DFT results

Crystal	System	Method	Remark	Ionisation energy [eV]
MoSSe	sheet	r2SCAN	doubtful	6.23
MoS2	sheet, on the lattice of MoSe2	PBE	-	5.66
W2Te3S	sheet	HSE06	doubtful	5.39
ordered Cd0.5Zn0.5F2	free-standing 2D crystal, uniaxial strain of +1.2% parallel to the shortest primitive vector	LAK	-	9.16